First-principles data

r²SCAN gives CuIn₂Se₃I (space group Cm) a magnetization M of 0.0 Bohr magnetons per atom.

r2SCAN+rVV10 predicts that Tl₂Ti₂O₅ (space group C2/m) has a volume per atom of 16 Å³/atom.

r²SCAN predicts that GdRuO₄ (space group C2/c) has a calculated density of 7.27 g/cc, an E_compound − E_competing phases of 52 meV atom⁻¹ and a cohesion energy of 5.81 eV atom⁻¹.

r²SCAN predicts that Mn2GaGe (space group I4mm) has a volume per atom of 16 Å³/atom.

r²SCAN gives Li₂Pr₂Ge₃ (space group Cmcm) an enthalpy of formation of -0.8 eV atom⁻¹.

HSE06 predicts that La(CN₂)Cl (space group P2₁/m) has a calculated minimum vertical gap between the valence and conduction bands of 5.08 eV, a calculated band gap in the presence of spin-orbit coupling of 4.68 eV, a calculated density of 4.44 g/cc and an E_compound − E_competing phases of -30 meV atom⁻¹.

r²SCAN predicts that Ti2Mo2C3 (space group R-3m) (spin-orbit: if heavy) has a r2SCAN resistivity of a square wire of width 8 nm at 300 K, including any spin-orbit correction of 35.8 uOhm cm.

r2SCAN+rVV10 predicts that wurtz-stannite Li₂CdGeS₄(1 1 0) surface has an E_surf of 0.5 J m-2.

isotropic Eliashberg theory in r2SCAN gives Ni₂CuSi₄ (space group R3̄m) a T_c (isotropic Migdal–Eliashberg) of 0.0 K.

phonons alone in r2SCAN, at 300 K predicts that Sr2CuGa7 (space group P4mm) (spin-orbit: if heavy) has a phonon-limited electrical resistivity at 300 K (r2SCAN, including any spin-orbit correction) of 20.55 uOhm cm and a 300 K mean free path of conduction electrons of 8.01 nm.

r²SCAN predicts that Ti5ZnGa3 (space group P63/mcm) has a magnetization M of 0.0 Bohr magnetons per atom.

r2SCAN, from the optical spectrum gives TbCuAl (space group P6̄2m) a Drude plasma frequency of 3.59 eV.

r²SCAN gives Y₂HfO₅ (space group Pnma) an electronic dielectric constant of 4.56, a minimum optical phonon frequency at q = 0 of 78 cm⁻¹ and a highest zone-centre vibrational frequency including the LO shift of 679 cm⁻¹.

r2SCAN+rVV10 predicts that Sc₂SbTe (space group R3̄m) has an enthalpy of formation of -1.3 eV atom⁻¹.

r²SCAN predicts that Rh₄Zn₃Sn (space group P4/mmm) has a magnetization M of 0.0 Bohr magnetons per atom.

r²SCAN gives LiGa (space group Fd3̄m) a calculated density of 4.33 g/cc, an E_compound − E_competing phases of 11 meV atom⁻¹, a cohesion energy of 2.58 eV atom⁻¹ and a total density of states (TDOS) at E_F of 0.08 per eV per atom.

r²SCAN gives Ti2SnO6 (space group P-31m) a lattice contribution to the thermal conductivity along a at 300 K (Boltzmann transport, r2SCAN functional) of 8.29 W/m-K, a κ_L along b at 300 K (r2SCAN, phonon BTE) of 8.29 W/m-K, a κ_ph ∥ c (300 K, BTE, r2SCAN) of 7.93 W/m-K, a phonon MFP at 50% of cumulative κ_L at 300 K from the Boltzmann transport equation with r2SCAN of 74.2 nm, a r2SCAN-BTE orientationally averaged lattice thermal conductivity at 300 K in the isotopically pure limit of 8.23 W/m-K and a proportion of heat-carrying phonon scattering due to four-phonon interactions in an r2SCAN BTE calculation at 300 K of 12.0 %.

r2SCAN+rVV10 gives BiSb₃Te₆ (space group R3m) a magnetization M of 0.0 Bohr magnetons per atom.

r2SCAN+rVV10 predicts that Pr₃Mg₂Zn₉ (space group Immm) (remark: 4f moments left out) has a magnetization M of 0.0 Bohr magnetons per atom.

a fit to the RPA's screening (on r2SCAN's bands) predicts that Y₃Ga₃Al₂SnO₁₄ (space group P321) has a range-separation parameter of 1.42 Å⁻¹.

r2SCAN+rVV10 predicts that NiIn₄Sn₄ (space group Cmmm) has a volume per atom of 25 Å³/atom.

r²SCAN predicts that Tl₂SnTe₃(1 1 0) surface (space group Pnma) (remark: perhaps lowered by a distortion) has an E_surf of 0.2 J m-2.

r2SCAN, for the best-conducting or the mean polarisation gives Zr5Si3N (space group P63/mcm) (remark: above a zero of ε1 at 0.69 eV that is too damped to count) a lowest plasmon energy for the electric field along the most conductive direction or averaged over directions of 17.27 eV.

r²SCAN predicts that D019 Fe₃Ga(112̄0) surface (space group P6₃/mmc) has an E_surf of 2.0 J m-2.

r²SCAN gives AuSi(2 0 1) surface (space group Pnma) a work function φ of 4.8 eV.

Boltzmann equation in r2SCAN+rVV10, with S's mass set to 79 gives AgZnGaS₃ (space group Cm) (temperature: 300, mass of: S, mass: 79.0) a relative coherence contribution to the lattice thermal conductivity at 300 K (BTE, r2SCAN, one element's mass changed) of 4.12 %, a four-phonon scattering fraction for heat-carrying modes at 300 K from the Boltzmann transport equation with r2SCAN and an altered atomic mass for one element of 25.5 %, a mean free path above which phonons carry half of the heat at 300 K (Boltzmann transport equation, r²SCAN, altered mass for one element) of 52.5 nm, an a-axis lattice thermal conductivity κ_lat at 300 K with mass substitution on one element (r2SCAN, phonon BTE) of 2.46 W/m-K, a b-axis lattice thermal conductivity at 300 K (BTE, r2SCAN) with the atomic mass of one element changed of 3.26 W/m-K and a phonon thermal conductivity in the c direction at 300 K from the BTE with r2SCAN force constants and one element assigned a different mass of 2.41 W/m-K.

PBEsol, with HSE06's band energies gives zircon-type ZrSiO₄ (carriers: electrons) a μ_e (best axis, full e–ph matrix elements) of 7 cm²/(V s), an electron mobility perpendicular to the c axis in a tetragonal, trigonal or hexagonal crystal of 7 cm²/(V s), a mobility of electrons along the unique axis c of a uniaxial crystal of 2 cm²/(V s), an electron mobility weighted by the density-of-states effective mass to the power 3/2 of 170 cm²/(V s), an electron transport relaxation time τ_e of 9 fs and an absolute value of the Seebeck coefficient S at n = 10¹⁸ cm⁻³ (n-type, same model) of 710 μV K⁻¹.

Boltzmann equation in r2SCAN, with Mg's mass set to 200.6 predicts that MgHgTe₂ (space group I4̄2d) (temperature: 300, mass of: Mg, mass: 200.6) has a relative coherence contribution to the lattice thermal conductivity at 300 K (BTE, r2SCAN, one element's mass changed) of 7.20 %, a four-phonon scattering fraction for heat-carrying modes at 300 K from the Boltzmann transport equation with r2SCAN and an altered atomic mass for one element of 36.0 %, a mean free path above which phonons carry half of the heat at 300 K (Boltzmann transport equation, r²SCAN, altered mass for one element) of 37.0 nm, an a-axis lattice thermal conductivity κ_lat at 300 K with mass substitution on one element (r2SCAN, phonon BTE) of 1.13 W/m-K, a b-axis lattice thermal conductivity at 300 K (BTE, r2SCAN) with the atomic mass of one element changed of 1.13 W/m-K and a phonon thermal conductivity in the c direction at 300 K from the BTE with r2SCAN force constants and one element assigned a different mass of 1.17 W/m-K.

r2SCAN, with independent particles gives Pr₂AgAu (space group P2₁/m) a thin-film extinction coefficient (k) at λ = 365 nm of 1.91 and a n (film, λ = 365 nm) of 1.79.

r²SCAN gives Sc₂CrC₃ (space group Pbam) a hyperbolic bandwidth of 0.00 eV, a chroma of 6, a lightness in CIE L*a*b* colour space of 69.2, a red–green coordinate a* of 1, a CIELAB b* of 6 and a lowest principal plasma energy of 1.78 eV.

Boltzmann equation in r2SCAN predicts that Ba₄SiP₄ (space group P4̄3n) has a Wigner coherence term as a fraction of the total lattice thermal conductivity at 600 K (r2SCAN, Boltzmann transport) of 23.20 %, a max-to-min anisotropy ratio of the phonon thermal conductivity at 600 K from r²SCAN BTE calculations of 1.00, a r2SCAN BTE phonon thermal conductivity κ_ph in the direction of poorest heat conduction at 600 K of 1.19 W/m-K, a mean relative phonon linewidth at 600 K (BTE, r2SCAN) of 5.99 % and an isotropic average of the lattice thermal conductivity at 600 K at the r2SCAN level of 1.19 W/m-K.

r2SCAN, with HSE06's ε∞ gives Ca2FeNbO6 (space group P21/c) a static dielectric constant of 54. Measurements on Ca(Fe0.5Nb0.5)O3 (alloy, perovskite) find a static permittivity of 40 (ceramic, microwave frequency).